We ran r²SCAN on r²SCAN+rVV10 geometries on an N atom (bonded to 2 C and Zr) of intact adsorbed Zr(NMe2)4 on bare β-Si3N4 (0001) surface (adsorbed at a surface density of 0.67 × 10¹⁴ per cm²) (remark: the surface is metastable, as it has a lower form; partly dissociated, with a bond stretched by over 18%) and found that its Bader charge of N (ground state) is -1.25 e, its Bader charge of N (with the core hole, counting its charge) is -1.19 e and its adsorbate's gain of Bader electrons with the core hole (which overstates the charge transfer) is 0.28.
We ran r²SCAN on r²SCAN+rVV10 geometries on an N atom (bonded to 2 C and Si) of intact adsorbed SiH2(NMe2)2 on amorphous HfO2 bearing 6.7 OH groups per square nanometer (adsorbed at a surface density of 0.84 × 10¹⁴ per cm²) (remark: one small patch, and a learned potential made the glass) and found that its Bader charge of N (ground state) is -1.58 e, its Bader charge of N (with the core hole, counting its charge) is -1.33 e and its adsorbate's gain of Bader electrons with the core hole (which overstates the charge transfer) is 0.09.